Simulation summary

With HSE06, we obtain for Ra2BiNbO6 (R-3) an E_f of -2.43 eV/atom.